orthorhombic HfTi$_3$O$_8$ (No. 65), V$_\text{Ti}^{0}$ (site 2 of 2), simulation box of 24 atoms / GGA-PBEsol (remark: doubtful: the moment doesn't fit the electron count, so bands are partly filled on this k-mesh) / total spin magnetic moment of the cell 3.656 μ_B / largest local magnetic moment (spin contribution) 0.343 μ_B
NbMn2Al (Fm-3m) / GGA-PBEsol / electronic density of states near the Fermi level (within about 0.4 eV) 0.766 states/eV per atom / spin polarization near the Fermi level -74.55 % / largest local magnetic moment (spin contribution) 1.212 μ_B
TiAlO₃ (R3c, rhombohedral) / GGA-PBEsol / electronic density of states near the Fermi level (within about 0.4 eV) 0.497 states/eV per atom / spin polarization near the Fermi level 91.49 % / largest local magnetic moment (spin contribution) 0.679 μ_B
monoclinic ZnGeCl$_6$ (No. 5), 2D form, layer count 2 / r2SCAN+D3(BJ) / conduction band minimum below the vacuum level 5.0 eV